{"compound": "an intermediate of the gas-phase ligand exchange Rh(acac)(cod) + AlI3 → Rh(cod)I + Al(acac)I2", "system": "singlet, with both the old and the new bonds; acac: acetylacetonate, cod: 1,5-cyclooctadiene", "method": "ωB97X-D3(BJ)", "ΔS with respect to the free reactants at 298 K and 1 bar [J/(mol K)]": -184.1, "sum of Hirshfeld atomic charges Σq over the fragment from reactant 1 [e]": 0.19}